- Pd<sub>8</sub>NiPt (Cmmm, No. 65): DFT-HSE06 (remark: doubtful) energy of mixing ΔE<sub>mix</sub> (reference states: Pd<sub>4</sub>Ni and Pd<sub>4</sub>Pt, both in space group I4/mmm) -33.24 meV per atom